Simulation summary

Formula & Space group & Theory & Position of the strongest infrared absorption band [cm-1] & Highest infrared intensity among the vibrational modes [km/mol] & Total IR intensity [km/mol] & max. polar LO freq. [cm-1] \\
\hline
Cs2Pt3Se4 & Fmmm & r2SCAN+rVV10 and r2SCAN & 207 & 67.2 & 291 & 225 \\